Computed values

formula, system, theory, remark, result
CH2C(C)C(CH2)O* dissociation into CH2CO* and CH2CC* on Ru(10-11), -, RPBE//rev-vdW-DF2, not checked against measurements, reaction energy (each species adsorbed separately) -0.37 eV
*CF3CHO → *CF3CO + *H over Ir(211), -, RPBE//rev-vdW-DF2, not checked against measurements, reaction energy (each species adsorbed separately) -0.64 eV
clean W(110) surface, "reaction [C4H10O3P]H* + Hf(NEtMe)4 → [C4H10O3P]Hf(NEtMe)3* + HNEtMe (Hf(NEtMe)4 = tetrakis(ethylmethylamido)hafnium) at a full inhibitor layer of butylphosphonic acid (bound by BuPO3H2 → PC4H10O3* + ½ H2; 5.4 per nm²), less one molecule per cell,, surface cell area 1.48 nm²", optB88-vdW//r2SCAN+rVV10, "not checked against measurements; a chelated product may be lower; a product has no bond to the surface, and might desorb; the reference layer relaxed to a lower form; the separated products may be too high", reaction energy (from the separated reactants to the separated products) -0.26 eV
elementary step Mo(C6H6)(CO)3* → Mo(C6H6)(CO)2* + CO* on Mo(110) at an O precoverage of 11.4 nm⁻², supercell area of 1.75 nm², RPBE//rev-vdW-DF2, "this method puts whole depositions too far uphill; the layer rearranges into a higher form than its reference, and a lower one may exist; the layer has a lower arrangement that the search missed", reaction energy (each species adsorbed separately) -0.91 eV
*CH3NC(CH3)O → *CH3C(O)NCH2 + *H over Rh(111), -, optB88-vdW//rev-vdW-DF2, not checked against measurements, reaction energy (each species adsorbed separately) -0.06 eV
CH2NH* → CH2* + NH* on Al-terminated Al3Ti(110), -, r2SCAN+rVV10//rev-vdW-DF2, not checked against measurements, reaction energy (each species adsorbed separately) -1.20 eV
non-crystalline SiO2 with 4.1 surface OH groups per square nanometer, "reaction OH* + Hacac → acac* + H2O (Hacac = acetylacetone (enol)), surface cell area 1.45 nm²", rev-vdW-DF2//r2SCAN+rVV10, not checked against measurements; one patch of a glass that a learned potential made; the slab has a lower form, reaction energy (from the separated reactants to the adsorbed products) 0.08 eV; reaction energy (from the separated reactants to the separated products) 0.45 eV; desorption energy of the gaseous product 0.36 eV
*H2O → *OH + *H on NiSi2(111) (Si-terminated), -, optB88-vdW//rev-vdW-DF2, not checked against measurements, reaction energy (each species adsorbed separately) -1.26 eV
non-crystalline HfO2 with 6.7 surface OH groups per square nanometer, "reaction O-H* + HfCp2Me2 → O-Hf(C5H5)2Me* + CH4 (HfCp2Me2 = bis(cyclopentadienyl)dimethylhafnium), surface cell area 1.19 nm²", optB88-vdW//r2SCAN+rVV10, not checked against measurements; one patch of a glass that a learned potential made, reaction energy (from the separated reactants to the adsorbed products) -2.78 eV; reaction energy (from the separated reactants to the separated products) -2.41 eV; desorption energy of the gaseous product 0.37 eV
cyclo[CH(SiH3)CHCHCHCH]* → Cp(ads) + SiH3* on the Co/Si-terminated (110) surface of CoSi2, -, optB88-vdW//rev-vdW-DF2, not checked against measurements, reaction energy (each species adsorbed separately) -0.64 eV
a-Si3N4 with an areal density of 4.3 per nm² for NH2 and 4.3 per nm² for NH, "reaction [CH3O3S]* + Ru(tmm)(CO)3 → [CH3O3S]Ru(tmm)(CO)2* + CO (Ru(tmm)(CO)3 = tricarbonyl(trimethylenemethane)ruthenium) at a full inhibitor layer of methanesulfonic acid (bound by MeSO3H + NH2* → CH3SO3* + NH3; 3.4 per nm²), less one molecule per cell,, surface cell area 1.16 nm²", rev-vdW-DF2//r2SCAN+rVV10, not checked against measurements; its edge-sharing tetrahedra may be unusually reactive; one patch of a glass that a learned potential made; the slab has a lower form, reaction energy (from the separated reactants to the adsorbed products) 0.90 eV; reaction energy (from the separated reactants to the separated products) 1.07 eV